Sc3In2N5 (C2/m), (100) facet, t_film = 13.8 Å
functional: LDA
remark: doubtful: it includes the strain energy of another functional's geometry
surface energy γ: 2.58 J m⁻²

PtAuSn2 (P-3m1), (11-20) surface, 4.3 Å film
functional: PBE
surface energy γ: 0.53 J m⁻²

ilmenite-type LiTaO3 (R-3)
functional: PBE
elastic stiffness constant C44: 12.90 GPa

2H-PbI2 (P-3m1), neutral I vacancy, under -3% of biaxial strain in the (0001) plane, 27-atom cell
functional: PBE0@PBE
total magnetization of the cell: 1 μ_B
highest spin magnetic moment among all atomic sites: 0.066 μ_B

Th4O4SeS3 (I4mm)
functional: PBEsol
formation energy from the elements: -3.08 eV/atom

HfZrSi2S2 (Imma)
functional: PBEsol
formation energy from the elements: -1.29 eV/atom

WC-type WN, (11-20) facet, t_film = 14.2 Å
functional: WC
mean density of states in a window of roughly ±0.2 eV centred on E_F: 0.494 states/eV per atom

hcp Mg (P6_3/mmc), substitutional Ag atom, 1/36 substitution
functional: PBEsol
avg. dopant–NN distance (12 neighbors): 3.092 angstrom
atomic volume change ΔΩ/Ω_0: -1.573 %

CoNiGe2 (Pmc2_1), (010) facet, t_film = 17.9 Å
functional: LDA
remark: doubtful: it includes the strain energy of another functional's geometry
surface energy γ: 2.15 J m⁻²

InAlP2 (P-4m2), neutral P vacancy (next to 4 In), under -1% of biaxial strain in the (001) plane, 32-atom cell, from the pure elements
functional: PBEsol
formation energy E_f: 2.36 eV

MoSSe, neutral Mo-on-Se antisite defect in a sheet, 36 atoms per supercell
functional: PBEsol
total magnetization of the cell: 2 μ_B
highest spin magnetic moment among all atomic sites: 1.518 μ_B

MgZnO2 (P3m1), N substituting for O (next to 1 Mg and 3 Zn), N doping level: 8.33%
functional: HSE03
computed largest energy gap near the Fermi level: 1.203 eV
computed HOMO-LUMO gap: 1.153 eV
total magnetization of the cell: 1 μ_B
highest spin magnetic moment among all atomic sites: 0.531 μ_B
experiment: Mg0.5Zn0.5O (alloy): band gap 4.5 eV (film, metastable solid solution)

MgLaAuAl (F-43m), (110) facet, t_film = 10.2 Å
functional: optB88-vdW
remark: doubtful: it includes the strain energy of another functional's geometry
surface energy γ: 0.93 J m⁻²

half-Heusler NbFeSb
functional: HSE06
computed direct band gap: 2.148 eV

galena (PbS) (Fm-3m), (110) surface, 6.3 Å film
functional: optB86b-vdW
remark: doubtful: it includes the strain energy of another functional's geometry
surface energy γ: 0.78 J m⁻²

CaMn2Sb2 (P-3m1), neutral Ca-on-Sb antisite, under -2.4% of biaxial strain in the (0001) plane (on the ordered crystal's own axes), 30-atom cell, from the pure elements
functional: LDA
remark: doubtful: it includes the strain energy of another functional's geometry
formation energy E_f: 3.36 eV